DFT results

GGA-PBE predicts that Cd3F2Br2Cl2 in Fmmm has a mean distance from Cl to its 3 nearest neighbours of 2.668 Å.